Calculated properties

Q: What does PBEsol at r2SCAN's lattice give for the Be_{Ga}-S_{As} complex in CuAu-type In0.5Ga0.5As (In and Ga in alternate (001) planes (the real alloy is mostly random), charge 0, Cs symmetry)?
A: The bond length Be-S (at the defect, 64-site cell, one k-point) is 2.266 Å.